wurtzite zinc oxide; strained cells' stresses (r²SCAN); longitudinal modulus M passed to AMSET: 206 GPa
Sc2SiBSe(11-24) surface in P63/mmc; DFT-r2SCAN; surface energy σ: 1.26 J m-2
ZrSnSi2Se6 in C2; G0W0@r²SCAN; Nv*K* (holes, G_0W_0): 3.9; hole mass mh at the G_0W_0 level (min. over directions): 0.56 m_e; G0W0 hole effective mass along the heaviest direction: 1.42 m_e; assured G₀W₀ valence-band complexity factor: 3.9; assured hole density-of-states effective mass (G0W0): 1.95 m_e
Ta3W4GeSi13 in C2; r²SCAN+rVV10; calculated band gap: 0.00 eV
InO in I4/mmm, gap: HSE06, wavelength: 248, period: 100, width: 30, height: 150; Meep, on r²SCAN with the gap of HSE06; wire-grid polarisation extinction ratio for 248 nm light: 31.7 dB; TM transmittance of the wire-grid polarizer at 248 nm: 45 %
LaNi2P2 in I4/mmm; DFT-r2SCAN; E_f: -1.05 eV/atom
Zn2Sn2SbAs3 in C2; DFT-HSE06; calculated band gap: 0.53 eV
HgBe5I12 in C2; DFT-r2SCAN; ρ_calc: 4.18 g/cm³; energy relative to competing phases: 6 meV atom⁻¹; atomization energy per atom: 2.53 eV/atom
TlCuSe4 in Pna21; r²SCAN+rVV10; total magnetic moment per atom: 0.00 μB/atom
NH4In4IBr4 in Cm; r²SCAN+rVV10; B0: 16 GPa
CuAu4Sn in R3; DFT-r2SCAN; spin polarization of the current (negative for minority spin): 0.00 %; ħω_p (minimum over directions): 5.66 eV; plasma frequency maximized over polarization directions: 6.23 eV; electron mean free path–resistivity product λρ_0: 13.1 10⁻¹⁶ Ω m²; product of bulk resistivity and mean free path along the most favourable axis: 11.9 10⁻¹⁶ Ω m²; worst-axis ρλ product: 16.3 10⁻¹⁶ Ω m²
Si41C39 in P-4, temperature: 900, bands: hse06, carriers: holes, doping: 19; perturbation theory (r²SCAN); ε∞ used in AMSET: 6.8